* La5Se5S2 (#12): r2SCAN+rVV10 reflectance at a wavelength of 450 nm 24 %, reflectance at a wavelength of 550 nm 21 %, reflectance at a wavelength of 633 nm 20 %, reflectance at a wavelength of 650 nm 19 %
* BaMgAgGe2 (#119): r²SCAN reflectance at a wavelength of 450 nm 41 %, reflectance at a wavelength of 550 nm 45 %, reflectance at a wavelength of 633 nm 44 %, reflectance at a wavelength of 650 nm 44 %
* InTiSe2 (R3m): r²SCAN reflectance at a wavelength of 450 nm 34 %, reflectance at a wavelength of 550 nm 34 %, reflectance at a wavelength of 633 nm 39 %, reflectance at a wavelength of 650 nm 43 %
* Co2NiInN (#123): r²SCAN reflectance at a wavelength of 450 nm 38 %, reflectance at a wavelength of 550 nm 43 %, reflectance at a wavelength of 633 nm 44 %, reflectance at a wavelength of 650 nm 45 %
* Sr5LaAg6 (#71): r²SCAN reflectance at a wavelength of 450 nm 44 %, reflectance at a wavelength of 550 nm 35 %, reflectance at a wavelength of 633 nm 44 %, reflectance at a wavelength of 650 nm 43 %
* Sr7La (#225): r²SCAN reflectance at a wavelength of 450 nm 61 %, reflectance at a wavelength of 550 nm 63 %, reflectance at a wavelength of 633 nm 60 %, reflectance at a wavelength of 650 nm 59 %
* Ti3CrRh2 (#65): r²SCAN reflectance at a wavelength of 450 nm 53 %, reflectance at a wavelength of 550 nm 62 %, reflectance at a wavelength of 633 nm 65 %, reflectance at a wavelength of 650 nm 65 %
* Sr3Pd2Al4 (C2/m): r²SCAN reflectance at a wavelength of 450 nm 54 %, reflectance at a wavelength of 550 nm 61 %, reflectance at a wavelength of 633 nm 63 %, reflectance at a wavelength of 650 nm 63 %